crystal & case & functional & remark & summed infrared intensity of their stretches (before the step, field normal to the surface) [km/mol] \\
\hline
Si(110) surface with all other sites capped by H & those unreacted Si-H bonds that were held in place (7 per cell) around the step SiH2Cl2(g) → SiH2Cl* + Cl* (at two bonded surface atoms (bare Ge and bare Ge)), 1.3 nm² cell & finite-field PBEsol & not checked against measurements; each bond is taken as a local mode & 48 \\
low-cristobalite SiO$_{2}$(101) (NH$_{2}$ coverage: 4.9 nm⁻²) & those unreacted N-H bonds that were held in place (10 per cell) around the step N-H* + Hf(NEtMe)4 → N-Hf(NEtMe)3* + HNEtMe, 1.6 nm² cell & finite-field PBEsol & not checked against measurements; one of several forms of this termination; each bond is taken as a local mode & 41 \\
Ge(100)-(2×1), with one SH and one H on each dimer, and every SH on the same side of the row & those unreacted S-H bonds that were held in place (1 per cell) around the step S-H* + Hf(NMe2)4 → S-Hf(NMe2)3* + HNMe2, 1.3 nm² cell & finite-field PBEsol & not checked against measurements; each bond is taken as a local mode & 0.0 \\